Computed values

the reaction WO2Cl2* + Si* → WO2Cl* + SiCl* on W(110) by RPBE//rev-vdW-DF2 (remark: this method puts whole depositions too far uphill; a pose with a barely broken bond is lower) => ΔE of reaction with adsorbates at infinite separation -0.45 eV
free pair of neutral zirconium and silver atoms, lowest electronic state found, spin-unrestricted by scalar-relativistic Hartree-Fock (remark: unlike r2SCAN's) => number of excess majority-spin electrons at a distance of 0.3 Å 3, number of excess majority-spin electrons at a distance of 0.45 Å 3, number of excess majority-spin electrons at a distance of 0.5 Å 5, number of excess majority-spin electrons at a distance of 1.3 Å 5
bare TiN(100), surface Ti atom (bonded to 5 N, and to F of the adsorbate; 0.2 Å above the adsorbate-free surface's top heavy atom; one of 3 alike) beside reacted ClF3 (split into Cl (on Ti) and 3 × F (on Ti)), coverage 0.86 per nm² by r2SCAN ΔSCF on r2SCAN+rVV10 geometries (remark: its lab check passed, but had no case like this; other products may be lower) => Ti 2p3/2 binding energy shift relative to the substrate peak 1.01 eV, Ti 2p3/2 BE shift from the substrate line (initial-state part only) 0.89 eV, core-hole screening contribution to the Ti 2p3/2 BE shift relative to the substrate signal 0.12 eV
(0001) face of beta-Si₃N₄ carrying 6.0 NH₂ sites and 6.0 NH sites per nm², band of the symmetric N-C stretch of CH3 bonded to N (mixed with the rock of CH3 bonded to N; 2 modes per cell) at the reacting site after the step N-H* + HfCp(NMe2)3 → N-Hf(C5H5)(NMe2)2* + HNMe2, 1.5 nm² cell by r2SCAN+rVV10 (remark: the product may have lower forms) => mean bond length ⟨r⟩ of the stretching bonds 1.452 Å, longitudinal Cartesian force constant between the bonded atoms 19.8 eV/Å², portion of the band attributable to the stated motion 55 %
otherwise clean Si(001)-2×1, with one Sn atom just under the site, reaction Cl* + H* → HCl(g) (recombinative desorption) at the two atoms of one dimer (Si-Cl and Si-H), 2.36 nm² cell by r2SCAN+rVV10 (remark: the saddle may be that of another motion) => ZPE correction to Ea -0.05 eV
dissociative ionization of gaseous TiF₄(OH₂) into TiF₃(OH₂) + F⁺ + 2 e⁻ by electron impact by PBE0-D3(BJ)//ωB97X-D3(BJ) (remark: not checked against measurements) => thermochemical onset at 0 K 22.78 eV
gaseous ZrCl3(NH2), name: amidotrichlorozirconium by ωB97M-V//ωB97X-D3(BJ) => E(cation//cation) − E(cation//neutral) -0.71 eV, E(anion//anion) − E(anion//neutral) -0.49 eV
a-InGaZnO (In:Ga:Zn = 5:1:6), Zn atom (bonded to 5 O; 3.16 Å from the defect) at interstitial H (charge -1; as H on metal; nearest metals Zn at 1.7 Å, In at 2.0 Å, In at 2.8 Å, In at 3.0 Å and Zn at 3.1 Å) by r2SCAN (remark: such values missed their lab check; a learned potential made the glass; usually not the lowest form at this charge) => ⁶⁷Zn NQCC (C_Q) -15.2 MHz, η (EFG) 0.60
clean (111) surface of iridium, surface Ir atom (bonded to 9 Ir, and to Si of the adsorbate; 0.1 Å above the adsorbate-free surface's top heavy atom) beside reacted SiHCl3 (split into Cl2Si (on Ir), H (on Ir) and Cl (on Ir)), coverage 0.98 per nm² by RPBE ΔSCF on r2SCAN+rVV10 geometries (remark: its lab check passed, but had no case like this; other products may be lower) => Ir 4f7/2 core-level binding energy (CLBE, Fermi-level reference, aligned to one measured peak) 60.49 eV, Ir 4f7/2 binding energy shift relative to the substrate peak -0.32 eV
dissociative ionization of gaseous Si₂H₅Cl into Si₂H₅ + Cl⁺ + 2 e⁻ by electron impact, parent molecule: chlorodisilane by r2SCAN-D4//ωB97X-D3(BJ) (remark: not checked against measurements) => thermochemical onset at 0 K 17.42 eV
wurtzite ZnO (space group P63mc), Sn on Zn's site, charge +2 by HSE06 => nearest-neighbor Sn–O distance (3 O atoms) 1.96 Å, Sn–O bond-stretching force constant (3 nearest O neighbours) 16.4 eV/Å², separation between tin and its 4th closest neighboring oxygen atom 1.98 Å, k_stretch(Sn–O) for the 4th nearest O 15.2 eV/Å²
c-silicon, Ag interstitial by HSE06 (remark: a lower state may be missing; this method missed its lab check) => most positive stable charge 1 e, lower limit of the stable charge states 0.00 e
bare Ru(0001), C atom (in C12H10Mo; bonded to H and 2 C, and to 2 Ru of the surface) of reacted Mo(C6H6)2 (split into C12H10Mo (on Ru) and 2 × H (on Ru)), coverage 0.99 per nm² by r2SCAN ΔSCF on r2SCAN+rVV10 geometries (remark: not checked against measurements; other products may be lower) => core-level C 1s binding-energy shift (relative to C bonded to H, 2 C and Mo in gaseous Mo(C6H6)2, after adding the adsorbate-free surface's work function) -0.17 eV, initial-state part of the C 1s shift (relative to C bonded to H, 2 C and Mo in gaseous Mo(C6H6)2, after adding the adsorbate-free surface's work function) 2.42 eV, final-state (screening) part of the C 1s shift (relative to C bonded to H, 2 C and Mo in gaseous Mo(C6H6)2, after adding the adsorbate-free surface's work function) -2.59 eV
SiHCl₃(ads) → SiCl₃(ads) + H(ads) on Si-terminated tetragonal MoSi₂(112) by harmonic transition-state theory on r2SCAN+rVV10//rev-vdW-DF2 (remark: the same calculation in rev-vdW-DF2 missed its lab check on barriers) => log10 of the forward rate constant in s⁻¹ at 200 °C 6.3, log10 of the forward rate constant in s⁻¹ at 300 °C 7.3, log10 of the forward rate constant in s⁻¹ at 400 °C 8.0, 300 °C reverse rate constant per site at unit coverages, log10(k/s⁻¹) -4.2, log10 of the reactive sticking coefficient at 300 °C -5.4
SiCl₃OCH(CH₂N(CH₃)₂)(CH₃)(ads) on Ni₂Si(100) with Ni surface termination (δ phase, axis convention b < a < c) by detailed balance with unit sticking on rev-vdW-DF2 (remark: this method missed its lab check on binding energies) => log10 of the rate constant for desorption in s⁻¹ at 200 °C 1.1, log10 of the rate constant for desorption in s⁻¹ at 300 °C 4.1, log10 of the rate constant for desorption in s⁻¹ at 400 °C 6.2
gaseous SiMeBr3, name: tribromo(methyl)silane by ωB97M-V without VV10//ωB97X-D3(BJ) => permanent electric dipole moment 1.78 D